compound & space group & system & method & volume [A^3/atom] \\
\hline
trigonal Fe$_{8}$CoNi$_{3}$ & P$\bar{3}$m1, no. 164 & - & PBEsol & 10.8 \\
monoclinic Ta$_{2}$Nb$_{4}$CN$_{2}$ & C2, no. 5 & -1% axial strain in the [001] direction & PBE & 13.6 \\